{"compound": "amorphous SiO2 with 4.1 OH per nm²", "system": "reaction [C2H3O2]* + MoOF4 → F* + [C2H3O2]MoOF3 at a full inhibitor layer of acetic acid (bound by AcOH + OH* → C2H3O2* + H2O; 3.4 per nm²), 1.45 nm² cell, gas at 10 Pa", "method": "transition-state theory on ωB97M-V//r2SCAN+rVV10", "remark": "not checked against measurements; one patch of a glass that a learned potential made; the slab has a lower form; with estimated vibrations", "Arrhenius activation energy of desorption of the gaseous product (400 °C) [eV]": 0.92, "log10 of the rate constant of desorption of the gaseous product in s⁻¹ (400 °C)": 12.4}